DFT results

With r2SCAN, we obtain for a periodically ordered alloy containing 1 Mg_Al per 8 Al lattice sites in aluminum nitride (AlN) (#186) (wurtzite-type, modeled with an uncharged Al7MgN8 cell in space group P3m1) an average lattice parameter a referred to the host unit cell of 3.133 Å, an average lattice parameter c referred to the host unit cell of 5.037 Å, a μ(Mg) of 0.02 μB and a ΔV per Mg atom vs. the undoped host of 5.1 Å³. With RPBE, we obtain for a periodically ordered alloy containing 1 Ge_Si per 32 Si lattice sites in silicon (Si) (#227) (charge-neutral Si31Ge cell with I-43m symmetry) an average lattice parameter a referred to the host unit cell of 5.506 Å.